Simulation summary

formula & symmetry & system & theory & remark & result \\
\hline
2H-S$_2$W & - & B interstitial & DD-RSH-CAM & a lower state may be missing; a charge may not be stable; a further charge may be stable; this method missed its lab check & lowest stable charge state -1 e \\
reaction [VF$_5$(H$_2$O)]²⁻ + F⁻ ⇌ [VF$_6$]³⁻ + H$_2$O in aqueous solution & - & - & ωB97M-V/SMD//B3LYP-D4 with 12 explicit outer waters & this method missed its lab check; the method's mean absolute error on like measurements is 1.8 log units & log₁₀ K$_{bind}$ (25 °C) -3.7; standard reaction Gibbs energy at 25 °C 21.1 kJ mol⁻¹ \\
Si(100)-(2×1), with one NH2 and one H on each dimer, and every NH2 on the same side of the row & - & reaction N-H* + MoO2Cl2 → N-MoO2Cl* + HCl (first ligand exchange), 1.18 nm² cell & HSE06-D3(BJ)//r2SCAN+rVV10 with a ωB97M-V cluster correction & not checked against measurements & pre-reaction adsorption energy, negative when bound -1.35 eV; reaction energy ΔE, separated reactants → separated products -0.19 eV; energy of reaction from isolated reactants to adsorbed products, before any product desorbs -0.98 eV; energy required to desorb the gaseous product 0.79 eV \\
adsorbed NH$_3$ layer on Sc/Si-terminated ScSi(010) (lattice constants c < a < b) & - & 1.16 nm² of surface per periodic cell & optB88-vdW//rev-vdW-DF2 & not checked against measurements; at best metastable in rev-vdW-DF2; the program warned about an electronic state & mean energy of adsorption per adsorbed species at 8.6 nm⁻² (more negative = stronger binding, zero = unbound) -0.75 eV \\
Cu_4 cluster on Mo(110) with a 1/2 ML (2×1) O overlayer in threefold hollows & - & most stable isomer lying flat on the surface & r2SCAN+rVV10 & - & shortest Cu-Cu internuclear distance in the cluster 2.27 angstrom; nearest-neighbor distance to a surface O atom 1.96 angstrom; Bader net charge on the supported cluster (positive = electron-deficient) 0.36 e; m$_s$ of the cluster (Hirshfeld, net) 0.0 Bohr magnetons; cluster–substrate binding energy excluding the relaxation of the detached cluster (positive = bound) 7.22 eV \\
Mg at the Σ5 (210)[001] symmetric tilt grain boundary in fcc Rh & - & replacing Rh, 6.19 solute atoms per nm² & LAK + Landauer transport & the same calculation in r2SCAN missed its lab check on pure metals' clean boundaries; may not be converged & increase in resistance-area product over the clean boundary 0.295 fΩ m²; RA product 0.596 fΩ m²; ⟨R⟩, average electron reflection probability 58.6 %; Landauer–Büttiker conductance per unit area 0.9827 ×10¹⁵ S/m² \\
AsIn & - & Bi dopant on an In site & r2SCAN+rVV10 with HSE06 band edges & a further charge may be stable; this method missed its lab check & lowest stable charge state 0.00 e \\
β-N$_4$Si$_3$ & P6$_3$/m & As dopant on a Si site, charge -2, spin 1/2, about C1 symmetry, nucleus: Si with 4 N at 1.70 to 1.76 Å, 2.91 Å from the atom with the most spin & HSE06 & this charge is never the stable one; the isotropic part lacks core polarization & smallest-magnitude principal value of the ²⁹Si hyperfine tensor -16.5 MHz; ²⁹Si A-tensor principal component of second-largest magnitude -17.2 MHz; largest-magnitude principal value of the ²⁹Si hyperfine tensor -20.4 MHz \\